Calculated properties

According to HSE06, an O atom (bonded to 3 Hf at 1.99 to 2.05 Å; 2.8 Å from the defect's centre; 1.5 Å into the amorphous HfO2 from the SiO2/HfO2 interface nearest the channel's upper face) at an O vacancy (charge 0; 0.9 Å into the amorphous HfO2 from the SiO2/HfO2 interface nearest the channel's upper face) in a stack of HfO2/SiO2 on Si(110) (remark: one small model of the interface) has an IAO-derived net atomic charge q(O) in the ground state of -0.70 e.

According to r²SCAN+rVV10, an isolated Mg atom on TiN(111) capped with a complete layer of O on the lattice sites of the next N layer (remark: this method missed its lab check on metal adatoms; an idealized termination) has an adatom adsorption energy, E_ads = E(slab+atom) − E(slab) − E(atom) of -2.765 eV.

According to r2SCAN, La_Ga in alpha-gallium oxide (neutral, La relaxed off-center) has an on-site force constant of La along the softest direction of 11.5 eV/Å², an on-site IFC of La (intermediate axis) of 26.7 eV/Å² and a maximum principal value of the onsite force-constant tensor Φ_ii of the lanthanum atom of 26.7 eV/Å².

According to rev-vdW-DF2, SiH3Cl adsorbed on Si-terminated Mo3Si(110) precovered with 17.7 F per nm² (1.35 nm² cell) (remark: the surface itself rearranges) has a Si–H bond length in the adsorbate of 1.49 Å and a Si–Cl bond length in the adsorbate of 2.07 Å.